DFT results

With DD-PBE0 on HSE06 geometries, we obtain for Tc on Zn's site in wurtzite ZnO [P63mc] (charge +3, spin 1, about C3v symmetry, nucleus: Zn with 4 O at 1.95 to 2.09 Å, 3.45 Å from the atom with the most spin, mean of 3 alike) a CQ(⁶⁷Zn) of 17.0 MHz and a Voronoi atomic spin population ρ of 0.006 electrons.